Computed values

HfZn3Ga3 (#166)
functional: DFT-HSE06
mean density of states in a window of roughly ±0.2 eV centred on E_F: 0.219 states/eV per atom
Voigt–Reuss–Hill shear modulus: 49.71 GPa
aggregate Young's modulus Y (VRH): 123.9 GPa
elastic constant C11: 177.0 GPa
elastic constant C12: 53.64 GPa
elastic constant C13: 31.43 GPa

Ni5GaP (#123)
functional: OFR2
mean density of states in a window of roughly ±0.2 eV centred on E_F: 0.177 states/eV per atom

Sr2SH2 (#164)
functional: sX-LDA
calculated energy band gap: 2.24 eV

Ti7Ni6 (R-3m), +1.5% biaxial strain in the (0001) plane
functional: MEAM (force field)
cell volume per atom: 14.0 A^3/atom

SnSi2O6 (C222), C222 order with 33% unlike pairs
functional: DFT-HSE06
remark: doubtful: it includes the strain energy of another functional's geometry
relative energy taking the C222 atomic ordering with 67% unlike-species pairs as zero: 26.15 meV atom⁻¹

VRhCoNi (Pmmm)
functional: MS-PBEl
remark: doubtful
mean density of states in a window of roughly ±0.2 eV centred on E_F: 0.439 states/eV per atom
⟨v_F⟩: 3.613 10⁵ m/s
spin polarisation near the Fermi level: -58.63 %
largest local spin magnetic moment μ_spin: 1.274 μ_B

ScTaPt4Ga2 (#187), at a pressure of 9 GPa
functional: DFT-r2SCAN
mean density of states in a window of roughly ±0.2 eV centred on E_F: 0.403 states/eV per atom

CaFeIrGe2 (I-4m2), +0.75% biaxial strain in the (100) plane
functional: DFT-HSE06
calculated energy band gap: 0.00 eV

C16H6S6 (#15), at a pressure of 1.5 GPa
functional: rVV10
calculated energy band gap: 1.21 eV

La2Se2HF (#187)
functional: DFT-r2SCAN
Debye temperature Θ_D from the average sound velocity: 337.4 K

AlNi2Cu5 (#12)
functional: DFT-PBEsol
cell volume per atom: 11.3 A^3/atom

Sr2LaInTe4 (#10)
functional: mBEEF
heat of formation: -1.53 eV/atom